AlAs, (10-10) slab, roughly 14 Å in thickness, outermost As sites occupied by N | hybrid DFT (HSE06) | computed direct band gap: 1.646 eV
C49 TiSi2, (001) slab, 5.3 Å thick film | DFT (r2SCAN) | WF: 4.50 eV [measured: TiSi2 (Fddd): work function 4 eV (approximate mid-value of reported values)]